At the vdW-DF-C09 level, orthorhombic molybdenum(VI) sulfide (MoS3) (space group Imma, #74) shows a volume per atom of 18.5 Å³ per atom.